1. Ru(0001) (bare) versus SiOCH, represented by methylated amorphous SiO2 with 2.8 Si–CH3 and 1.4 OH per nm², initial uptake of tricarbonyl(2,3-dimethylbutadiene)ruthenium after the inhibitor butanal (100 Pa; a layer with a one-molecule gap in each cell wherever it stays), precursor at 10 Pa: transition-state theory on r²SCAN+rVV10 (no better than guessing on published processes) (remark: this method missed its lab check on sticking probabilities; first steps on ideal surfaces, not a film's selectivity; one patch of a glass that a learned potential made; the slab may have a lower form; this approach missed its lab check on selectivity; uptake on Ru(0001) may be too high; uptake on SiOCH may be too low) log10 of the relative uptake rate on Ru(0001) versus SiOCH at 150 °C 13.3